| Crystal | Space group | System | Method | Result |
|---|---|---|---|---|
| corundum-type indium(III) sulfide | - | +3% biaxial strain in the (11-20) plane | PBEsol | energy difference ΔE with respect to the unstrained lattice 11.92 meV/atom; mean in-plane normal stress in the tension-positive convention 2.977 GPa |
| TiVGeSi₃ | C2 | -3.6% uniaxial strain along [100], other dimensions held | SevenNet-l3i5 (machine-learned potential) | energy difference ΔE with respect to the unstrained lattice 14.69 meV/atom; uniaxial stress (+ tensile, − compressive) -9.939 GPa |
| La₂NP | R3̄m | -4.5% biaxial strain in the (0001) plane, other dimensions held | PET-MAD-S 1.6 (machine-learned potential) | energy difference ΔE with respect to the unstrained lattice 67.34 meV/atom; mean in-plane normal stress in the tension-positive convention -12.12 GPa |
| Cd₂ZnTe₃ | I4̄m2 | -3% uniaxial strain along [001] | bond-order (force field) | energy difference ΔE with respect to the unstrained lattice 2.955 meV/atom; uniaxial stress (+ tensile, − compressive) -0.963 GPa |
| 3C-silicon carbide | - | -1% uniaxial strain along [001] | Tersoff (force field) | energy difference ΔE with respect to the unstrained lattice 1.220 meV/atom; uniaxial stress (+ tensile, − compressive) -3.866 GPa |
| HfSSe | P2/m | +1% uniaxial strain along [001], other dimensions held | rev-vdW-DF2 | energy difference ΔE with respect to the unstrained lattice 0.982 meV/atom; uniaxial stress (+ tensile, − compressive) 1.313 GPa |
| LuLaTe₆ | - | isolated sheet, -1.5% biaxial strain in its plane | PET-MAD-S 1.6 (machine-learned potential) | energy difference ΔE with respect to the unstrained lattice 6.245 meV/atom; mean normal membrane stress (tension positive) -2.922 N/m |
| SnGe₆Pb | Pm | +1% biaxial strain in the (100) plane | GFN1-xTB (tight binding) | energy difference ΔE with respect to the unstrained lattice 1.618 meV/atom; mean in-plane normal stress in the tension-positive convention 0.919 GPa |
| MgZnGe₂O₆ | R3 | +4.5% biaxial strain in the (0001) plane, other dimensions held | PBEsol | energy difference ΔE with respect to the unstrained lattice 54.34 meV/atom; mean in-plane normal stress in the tension-positive convention 18.31 GPa |
| Ba₃Ti₂O₇ | Fmm2 | +1% biaxial strain in the (001) plane | PET-MAD-S 1.6 (machine-learned potential) | energy difference ΔE with respect to the unstrained lattice 2.246 meV/atom; mean in-plane normal stress in the tension-positive convention 2.446 GPa |
| Ba₂TaSnO₆ | P4/mmm | +1.2% biaxial strain in the (001) plane | PBEsol | energy difference ΔE with respect to the unstrained lattice 3.947 meV/atom; mean in-plane normal stress in the tension-positive convention 3.806 GPa |
| delafossite LaCuO₂ | R3̄m | -1.5% biaxial strain in the (0001) plane | PBE | energy difference ΔE with respect to the unstrained lattice 4.305 meV/atom; mean in-plane normal stress in the tension-positive convention -2.537 GPa |